Computed values

DFT (r2SCAN) run on Ag2GaMg (#225) finished: C11 = 93.3 GPa, C12 = 79.6 GPa, C44 = 54.2 GPa
DFT (r2SCAN) run on C2OZr6 (#58) finished: C11 = 262 GPa, C12 = 93.5 GPa, C13 = 92.0 GPa, C22 = 294 GPa, C23 = 87.7 GPa, C33 = 264 GPa
r2SCAN+U run on F2OV (#1) finished: C45 = 1.4 GPa, C46 = 0.9 GPa, C56 = -27.3 GPa
DFT (r2SCAN) run on B2EuF8 (#12) finished: C11 = 117 GPa, C12 = 37.1 GPa, C13 = 40.6 GPa, C22 = 107 GPa, C23 = 19.8 GPa, C33 = 65.9 GPa
r2SCAN+rVV10 run on Cd2ZrF8·6H2O (#15) finished: C46 = -0.8 GPa
DFT (r2SCAN) run on Ti5ZnAl3 (P63/mcm) finished: C11 = 250 GPa, C12 = 69.5 GPa, C13 = 40.5 GPa, C33 = 251 GPa, C44 = 69.6 GPa
DFT (r2SCAN) run on GeY2Zn5 (#63) finished: C44 = 40.4 GPa, C55 = 65.1 GPa, C66 = 55.2 GPa
DFT (r2SCAN) run on Au2CaSn3 (#12) finished: C44 = 22.1 GPa, C55 = 14.7 GPa, C66 = 20.1 GPa, C15 = -8.3 GPa, C25 = -3.0 GPa, C35 = -0.8 GPa